Calculated properties

[PBEsol] hafnium niobium tungsten nitride HfNb₂WN₄ (space group Pmm2), (001) plane strained biaxially by +1.5%: longest distance from Nb to its first shell of neighbours = 2.244 Å, strain normal to the (001) plane = -0.906 %
[PBE] tantalum niobium silicide Ta₂NbSi₆ (space group C222), (001) plane strained biaxially by -0.5%: longest distance from Nb to its first shell of neighbours = 2.824 Å, strain normal to the (001) plane = 0.174 %
[PBE+D3(BJ)] NbS₂Cl₂ (space group C2/m), -1.2% strain applied along the [001] axis: longest distance from Nb to its first shell of neighbours = 2.874 Å, mean transverse strain = 0.214 %
[r2SCAN] yttrium niobium oxide Y₃NbO₇ (space group Cmmm), under 5 GPa: longest distance from Nb to its first shell of neighbours = 1.980 Å, change in volume = -2.909 %
[PBEsol] intermetallic Nb₂W₅ (space group C2/m), +2% strain applied along the [100] axis: longest distance from Nb to its first shell of neighbours = 2.822 Å, mean transverse strain = -0.626 %
[r2SCAN] zirconium niobium ruthenium silicide ZrNbRu₂Si₂ (space group Pm), under 8 GPa: longest distance from Nb to its first shell of neighbours = 3.377 Å, change in volume = -3.292 %
[PBE+D3(BJ)] NbW3S8 (space group Pmm2): longest distance from Nb to its first shell of neighbours = 2.451 Å
[PBEsol] NbAsP (space group Cm), under 8 GPa: longest distance from Nb to its first shell of neighbours = 3.241 Å, change in volume = -4.707 %
[PBE] ordered Hf₀.₅Zr₀.₅NbO₄ (space group Pmm2): longest distance from Nb to its first shell of neighbours = 2.043 Å
[r2SCAN] Nb2MoSi6 (space group C222): longest distance from Nb to its first shell of neighbours = 2.792 Å
[PBE] titanium niobium vanadium oxide Ti₂NbVO₈ (space group Pmmm): longest distance from Nb to its first shell of neighbours = 2.011 Å
[PBEsol] Pb₂SbNbO₆ (space group Amm2): longest distance from Nb to its first shell of neighbours = 1.924 Å